DFT results

[vdW-DF2] Mg2PI [R3m]: mean electron mass = 0.19 electron masses
[DFT-r2SCAN] ZnV2O6 [C2] (remark: doubtful: this method may have relaxed the cell to another structure than the given one): mean electron mass = 3.78 electron masses
[LAK] Ca4PdO6 [R-3c], -3.6% biaxial strain in the (0001) plane: mean electron mass = 1.71 electron masses
[DFT-PBEsol] Cu3AsS3 [R3c] (remark: doubtful): mean electron mass = 0.59 electron masses
[LAK] CuBiO2 [Immm], -2.25% biaxial strain in the (010) plane, other dimensions held: mean electron mass = 0.40 electron masses
[DFT-PBE] GeHf3O8 [P312]: mean electron mass = 0.68 electron masses
[DFT (LDA)] ordered Ga0.5Al0.5Sb [Cm], -0.8% uniaxial strain along [001] (remark: doubtful: the gap is so narrow that the bands may be inverted): mean electron mass = 0.08 electron masses
[DFT-PBEsol] Li2CaGeO4 [I-42m], -0.5% biaxial strain in the (001) plane: mean electron mass = 0.47 electron masses
[DFT-r2SCAN] Sc2AlN3 [Immm]: mean electron mass = 0.34 electron masses
[DFT-r2SCAN] ordered Sc0.6In0.2Al0.2N [Cm], +1.2% biaxial strain in the (100) plane: mean electron mass = 0.48 electron masses
[DFT-PBEsol] CaNb2O6 [P4_2/mnm], -1.2% biaxial strain in the (001) plane: mean electron mass = 1.15 electron masses
[mBJ] ordered Hf0.25Zr0.5Ti0.25O2 [I-42m], +3% uniaxial strain along [100], other dimensions held: mean electron mass = 3.62 electron masses
[DFT-r2SCAN] YScGaN3 [Imm2]: mean electron mass = 0.39 electron masses
[optB88-vdW] HfPtS4 [P2/m], +1.5% uniaxial strain along [100]: mean electron mass = 0.43 electron masses
[RPBE] LiLaTi2O6 [I-42m], at 1.5 GPa (remark: doubtful): mean electron mass = 0.75 electron masses
[DFT-PBEsol] LaAgTa2O7 [I-4m2]: mean electron mass = 0.50 electron masses
[DFT (LDA)] NaLiV2O4 [P-3m1]: mean electron mass = 1.30 electron masses
[DFT (LDA)] ordered W0.5Mo0.5S0.5Se1.5 [P3m1], +2% uniaxial strain along [11-20]: mean electron mass = 0.72 electron masses
[DFT-PBEsol] SnWO5 [Pmc2_1], +2% uniaxial strain along [001], other dimensions held: mean electron mass = 1.26 electron masses
[PBEsol+D3] ordered Al0.2Ga0.8P0.2As0.8 [Cm]: mean electron mass = 0.06 electron masses
[AM05] ordered Si2.5Ge0.5N4 [Cc], +4.5% shear strain between [001] and [010]: mean electron mass = 0.53 electron masses
[DFT-PBEsol] CdPtH6 [R-3]: mean electron mass = 0.35 electron masses
[DFT-PBE] In4SiGe3O14 [R-3m], -3% uniaxial strain along [1-100], other dimensions held: mean electron mass = 0.21 electron masses
[DFT-PBE] BaAl2HfO6 [P4/mmm], at 5 GPa: mean electron mass = 0.54 electron masses
[GFN1-xTB (tight binding)] willemite-II Si3N4, -1.2% uniaxial strain along [111]: mean electron mass = 0.76 electron masses [observed: Si3N4 (amorphous): electron mass = 0.5 m_e (film, approximate value)]
[DFT-r2SCAN] YSc2N3 [Cmcm]: mean electron mass = 0.40 electron masses
[rVV10] ordered W0.25Mo0.75Se0.25Te1.75 [P3m1] (remark: doubtful): mean electron mass = 0.60 electron masses
[DFT-PBEsol] Zn3PbTe4 [P63mc]: mean electron mass = 0.15 electron masses
[DFT-r2SCAN] ordered AlP0.25As0.75 [Pmm2], -2.4% biaxial strain in the (001) plane: mean electron mass = 0.31 electron masses
[WC] geikielite (MgTiO3) [R-3] (remark: doubtful): mean electron mass = 3.34 electron masses
[DFT-PBE] ordered Ge0.1Si0.9 [I-4m2], -1.6% uniaxial strain along [100] (remark: doubtful): mean electron mass = 0.27 electron masses
[DFT-PBEsol] ZrSiO4 [P2_1/c]: mean electron mass = 0.98 electron masses